Calculated properties

r²SCAN run on Pd5Pb3 (C2/c), (33-1) surface finished: vacuum work function = 4.38 eV
r²SCAN run on Cr2C (Pnnm), (100) surface finished: vacuum work function = 3.72 eV